Task: estimate the DFT (PBE) result for thortveitite-type Mn$_2$V$_2$O$_7$ (remark: not the ground state).
Answer: ΔH$_f$ -2.09 eV/atom

Task: estimate the DFT (PBEsol) result for Ti$_2$CN (space group P4/mmm).
Answer: ΔH$_f$ -1.47 eV/atom

Q: What does SCAN give for an ultrathin sheet of CdTeMoO$_6$ (space group P$\bar{4}$2$_1$m) (1 layer) (remark: doubtful: it includes the strain energy of another functional's geometry)?
A: The ΔH$_f$ is -1.67 eV/atom.

Task: estimate the DFT-LDA result for Si5C (space group I-4m2) (remark: doubtful: it includes the strain energy of another functional's geometry).
Answer: ΔH$_f$ 0.23 eV/atom